DFT results

Formula; Symmetry; System; Functional; Computed band gap [eV]; lab value
La2GaAlO6; R-3; -; GGA-PBE; 4.4; -
Pd₈In₃Sb (palladium indium antimonide); P6̄m2; -; GGA-PBE; 0.0; -
Y₂ScGaN₄ (yttrium scandium gallium nitride); R3m; -; HSE03; 1.3; -
Sb₂O₂ClBr; -; 2D sheet; DFT-LDA; 1.7; -
MnCo3PbGa3; R3; +2% biaxial strain in the (0001) plane; r²SCAN+rVV10; 0.0; -
InGa₂As₃ (indium gallium arsenide); P3m1; -; HSE03; 0.5; -
Ga₂PAs; P3m1; -; HSE06@PBE; 1.6; GaP0.5As0.5 (alloy, F-43m): band gap = 2.05 eV
Sr2ZrTiO6; I4/m; -; GGA-PBEsol; 2.7; -